DFT results

P42/nmc tetragonal ZrO<sub>2</sub> containing 12.5% cerium on the metal sites, clamped to the polar phase's (001) plane at 0% biaxial strain, in its own lowest orientation, one quasi-random Zr28Ce4O64 cell by HSE06 on r2SCAN+rVV10 geometries (remark: not checked against measurements) => calculated band-gap energy (counting any defect levels) 4.1 eV